Compound	Symmetry	Method	Result
tetragonal CuAlI2Cl4	I-42m	r²SCAN+rVV10	mass density 3.13 g/cm³; energy above the lowest-energy combination of other phases 127 meV atom⁻¹; atomisation energy per atom 2.99 eV/atom; D(EF) 0.76 per eV per atom
cubic Ra2ZnF6	Fm-3m	HSE06	calculated bandgap energy 7.29 eV